DFT results

compound	space group	system	functional	remark	result
low-density non-crystalline InGaZnO<sub>4</sub> (mass density 5.53 g/cm³)	-	In atom (bonded to 5 O at 2.09 to 2.20 Å), no defects, quench #7	HSE06 on r²SCAN geometries	such values missed their lab check, which had only other elements; a learned potential made the glass	QCC C_Q for In-115 311 MHz
monoclinic HfO2	P21/c	Sn on Hf's site next to a vacancy of O, charge +1, spin 1/2, on the O site with 3 Hf at a mean 2.08 Å, about C1 symmetry, nucleus: O with 3 Hf at 2.14 to 2.21 Å and 1 Sn at 2.18 Å, 2.18 Å from the atom with the most spin	r²SCAN on HSE06 geometries	this charge is never the stable one; in a test radical the isotropic part was over 25% off the all-electron value	a<sub>iso</sub>(¹⁷O) -67.6 MHz; b(¹⁷O) in A∥ = a + 2b -13.8 MHz
NH<sub>2</sub>/NH-terminated β-Si<sub>3</sub>N<sub>4</sub>(0001) (6.0 NH<sub>2</sub> nm⁻², 6.0 NH nm⁻²)	-	reaction N-H* + MgCp2 → N-Mg(C5H5)* + CpH (first ligand exchange), 1.50 nm² simulation cell	rev-vdW-DF2//r²SCAN+rVV10	r2SCAN+rVV10 missed its lab check on barriers; a higher saddle may lie on the way; includes a rearrangement after desorption	overall kinetic barrier for reaction and desorption (largest cumulative climb between any state and a later one) 1.27 eV
gas-phase dissociative electron attachment e⁻ + Hdmae → (CH3)2NCHCH2OH⁻ + H	-	parent molecule: 2-dimethylaminoethanol	ωB97M-V//ωB97X-D3(BJ)	not checked against measurements	thermochemical threshold at 0 K 3.60 eV
RuO<sub>3</sub>(a) → RuO<sub>2</sub>(a) + O(a) on the Ru(10-15) facet	-	-	r²SCAN+rVV10//rev-vdW-DF2	this method puts whole depositions too far uphill	ΔE<sub>rxn</sub> (species adsorbed separately) -1.10 eV
fluorinated α-Al2O3(0001), with 15.3 F per nm²	-	reaction Al* + 3 F* + 3 H2(g) → Al vacancy + AlH3(g) + 3 HF(g) at a top Al atom (originally bonded to 3 O and 3 F), 1.37 nm² cell	r²SCAN+rVV10	this method missed its lab check on which materials etch	overall ΔE per removed atom 10.20 eV
gas-phase dissociation TaCl5(thf)⁺ → TaCl5⁺ + THF	-	thf: tetrahydrofuran	ωB97M-V//ωB97X-D3(BJ)	not checked against measurements	reaction energy for dissociation at 0 K 1.97 eV
amorphous indium gallium zinc oxide with an atomic ratio of In:Ga:Zn = 1:1:4	-	O atom (neighbours Zn at 2.01 Å (which has 4 O), Zn at 2.03 Å (4 O), In at 2.14 Å (5 O), In at 2.22 Å (5 O)), no defects, quench #1	r²SCAN ΔSCF	not checked against measurements; a learned potential made the glass	O 1s core-level binding energy shift relative to the O average in the defect-free film 0.28 eV
clean Cu(111)	-	reaction HfCp(NMe2)3 → C11H22HfN3* + H* (by C-H scission; HfCp(NMe2)3 = (cyclopentadienyl)tris(dimethylamido)hafnium) at a full inhibitor layer of acetic acid (bound by AcOH → C2H3O2* + ½ H2; 6.7 per nm²), less one molecule per cell,, surface cell area 1.48 nm², p = 10 Pa	transition-state theory on rev-vdW-DF2//r²SCAN+rVV10	not checked against measurements; a product has no bond to the surface, and might desorb; an unconfirmed saddle; with estimated vibrations	decadic logarithm of the reverse reaction rate constant, k in s⁻¹, at 250 °C 9.0
gaseous Sn(O)H⁻	-	singlet, anion of: hydridooxotin	ωB97X-D3(BJ)	-	Sn–O distance 1.875 Å; Sn–H distance 1.862 Å; H–Sn–O interatomic angle 102 degrees
(101) face of alpha-cristobalite SiO<sub>2</sub> carrying 4.9 hydroxyls per square nanometre as single silanols	-	surface O atom (bonded to Si, and to Mg of the adsorbate; 0.3 Å below the adsorbate-free surface's top heavy atom) beside the adsorbed product of the step O-Mg(C5H5)* + NH3 → O-Mg(NH2)* + CpH (earlier: MgCp2 binds at O-H and loses Cp as CpH), surface coverage 0.61 nm⁻²	r²SCAN on r²SCAN+rVV10 geometries	the product may have lower forms	Bader charge on O in the ground state -1.60 e; Bader charge on core-ionised O, counting the hole's positive charge -0.87 e
electron-induced heterolytic cleavage RuH<sub>2</sub>(PF<sub>3</sub>)<sub>2</sub> → RuH(PF<sub>3</sub>)<sub>2</sub>⁺ + H⁻ in the gas phase	-	-	B2GP-PLYP-D3(BJ)//ωB97X-D3(BJ)	not checked against measurements	thermochemical threshold at 0 K 9.51 eV
clean W(110)	-	reaction [C4H3N]H* + Hf(NMe2)4 → [C4H3N]Hf(NMe2)3* + HNMe2 (Hf(NMe2)4 = tetrakis(dimethylamido)hafnium) at a full inhibitor layer of pyrrole (bound by pyrrole → C4H4N* + ½ H2; 4.7 per nm²), less one molecule per cell,, surface cell area 1.48 nm², p = 10 Pa	transition-state theory on r²SCAN+rVV10	not checked against measurements; with estimated vibrations	activation energy for reaction out of the adsorbed state from the Arrhenius equation at 250 °C 0.04 eV; log10 of the first-order pre-exponential factor for reaction of the adsorbed species in s⁻¹ at 250 °C 8.5; log10 of the rate constant from the adsorbed state in s⁻¹ at 250 °C 8.1; decadic logarithm of the reverse reaction rate constant, k in s⁻¹, at 250 °C 8.6; log10 of the reaction probability at 250 °C -0.8
gaseous Ru(mmp)2	-	mmp: 1-methoxy-2-methyl-2-propoxo	PBE0-D3(BJ)	-	permanent electric dipole moment 0.01 D; highest occupied molecular orbital (HOMO) energy -4.84 eV; calculated HOMO–LUMO gap 3.59 eV; ZPVE 837.7 kJ/mol; S°_298 576 J/(mol K); harmonic wavenumber of the strongest infrared band 982 1/cm
Cl-covered Si(100)-p(2×1) with all dimers doubly occupied (one Cl per dimer Si)	-	C atom (bonded to 3 H and N; one of 2 alike) of intact adsorbed 1,3-dimethylimidazol-2-ylidene, surface coverage 0.85 nm⁻²	r²SCAN on r²SCAN+rVV10 geometries	a bond of the surface opens	Bader charge on C in the ground state 0.40 e; Bader charge on core-ionised C, counting the hole's positive charge -0.79 e; Bader electron gain ΔN of the adsorbate in response to core ionization (overestimates the transferred charge) 0.19; range of initial-state C 1s core-level shifts among like atoms (max − min) 0.30 eV
3C-SiC	F-43m	interstitial Fe, in the growth that favours it most, with chemical potentials relative to the elements of -0.1 eV for Fe	r²SCAN with HSE06 band edges	a lower state may be missing; not checked against measurements	ΔE<sub>f</sub>(q = +2) with the Fermi energy at the VBM 2.57 eV; ΔE<sub>f</sub>(q = 0) with the Fermi energy at the VBM 5.43 eV; ΔE<sub>f</sub>(q = -1) with the Fermi energy at the VBM 7.76 eV; ΔE<sub>f</sub>(q = -2) with the Fermi energy at the VBM 10.49 eV; defect formation energy with E<sub>F</sub> halfway between the VBM and CBM 4.80 eV
aqueous conversion of [In(C4H4O6)(OH)(H2O)2] (distorted octahedral, singlet, ligand bound by 1 alcohol OH and 2 carboxyl O, protonated at alcohol O and coordinated alcohol O) to [In(C4H4O6)(OH)(H2O)4] (octahedral, singlet, ligand bound by 1 carboxyl O, protonated at alcohol O ×2)	-	balanced by liquid water; ligand, in any protonation state: L-tartrate	LC-ωPBE-D3(BJ)/SMD//B3LYP-D4 with no outer waters	not checked against measurements	standard Gibbs free energy change at 25 °C 14.4 kJ/mol
gaseous Ni(acac)⁻	-	triplet, anion of: (acetylacetonato)nickel	ωB97X-D3(BJ)	-	nickel–oxygen distance (centre to ligand) 1.997 Å; O-Ni-O bond angle 94 degrees
N<sub>2</sub>OSi<sub>2</sub>	Cmc2<sub>1</sub>, #36	platinum dopant on a silicon site, Δμ<sub>i</sub> = 0 for all elements, relative to the elemental phases	rev-vdW-DF2 with HSE06 band edges	not converged with the cell's size; not checked against measurements	defect formation energy with E<sub>F</sub> halfway between the VBM and CBM 8.32 eV; defect charge state q (E<sub>F</sub> at midgap) -1 e
Zn adatom on free-standing 1H-MoS<sub>2</sub> monolayer with a θ = 21.8° 5-7 tilt GB featuring Mo-Mo bonds	-	-	HSE06+rVV10 on r²SCAN+rVV10 geometries	not checked against measurements; leaving the opening costs more	through-plane migration barrier across the sheet from the landing site 0.91 eV
clean TiN(100) surface	-	bis(ethylbenzene)molybdenum adsorbed on a full inhibitor layer of acetylacetone (enol) (bound by Hacac → C5H7O2* + ½ H2; 3.4 per nm²), less one molecule per cell,, 1.78 nm² periodic slab model	transition-state theory on r²SCAN+rVV10	not checked against measurements; its electronic state is in doubt; with estimated vibrations	k<sub>B</sub> T² d ln k<sub>des</sub>/dT for molecular desorption at 250 °C 0.63 eV; lg(A/s⁻¹) for desorption of the undissociated molecule, T = 250 °C 18.4; log10[k<sub>des</sub>,mol (s⁻¹)] at 150 °C 11.0; log10[k<sub>des</sub>,mol (s⁻¹)] at 250 °C 12.4
amorphous TiO<sub>2</sub> surface with an OH density of 4.1 nm⁻²	-	reaction [C4H9S]* + TiCl4 → Cl* + [C4H9S]TiCl3 at a full inhibitor layer of butanethiol (bound by BuSH + OH* → C4H9S* + H2O; 2.7 per nm²), less one molecule per cell,, surface cell area 1.46 nm², p = 10 Pa	transition-state theory on rev-vdW-DF2//r²SCAN+rVV10	not checked against measurements; in the adsorbed product the ligand only bridges to the surface; no saddle was found; one patch of a glass that a learned potential made; the products lie above the transition state; with estimated vibrations	log10 of the net rate per site in s⁻¹ at 150 °C, for this reaction in the absence of competing ones 1.7; log10 of the net rate per site in s⁻¹ at 250 °C, for this reaction in the absence of competing ones 4.0; log10 of the net rate per site in s⁻¹ at 350 °C, for this reaction in the absence of competing ones 4.1
adsorbed CH<sub>3</sub> on the (110) surface of molybdenum	-	periodic surface cell of 1.12 square nanometres	optB88-vdW//rev-vdW-DF2	-	average adsorption energy per adsorbate at a coverage of 0.9 nm⁻² (negative if bound) -2.58 eV; average adsorption energy per adsorbate at a coverage of 3.6 nm⁻² (negative if bound) -2.58 eV; average adsorption energy per adsorbate at a coverage of 5.3 nm⁻² (negative if bound) -2.50 eV; average adsorption energy per adsorbate at a coverage of 7.1 nm⁻² (negative if bound) -2.36 eV; average adsorption energy per adsorbate at a coverage of 8.9 nm⁻² (negative if bound) -2.19 eV; average adsorption energy per adsorbate at a coverage of 9.8 nm⁻² (negative if bound) -2.05 eV
O-covered Ir(111) (0.25 ML, fcc sites, 2×2)	-	Cl atom (bonded to B) of intact adsorbed BCl3, surface coverage 0.98 nm⁻²	r²SCAN ΔSCF on r²SCAN+rVV10 geometries	not checked against measurements; partly dissociated, with a bond stretched by over 18%; a bond of the surface opens	Cl 2p3/2 binding energy shift relative to Cl bonded to B in gas-phase BCl<sub>3</sub> (work function of the adsorbate-free surface added) -2.72 eV; Cl 2p3/2 BE shift, initial-state part (adsorbate-free surface WF added, reference: Cl bonded to B in gas-phase BCl<sub>3</sub>) -0.83 eV; final-state effect on the Cl 2p3/2 core-electron binding energy shift from Cl bonded to B in gaseous BCl<sub>3</sub>, with energy scales aligned by adding the adsorbate-free surface's work function -1.89 eV